Calculated properties

At the PBEsol level, Zr2Cu (space group #140) shows a resistivity of a square wire of width 8 nm at 300 K of 90.5 uOhm cm.
According to PBEsol, ThPaPt2P2 (space group #187) has a resistivity of a square wire of width 8 nm at 300 K of 147.5 uOhm cm.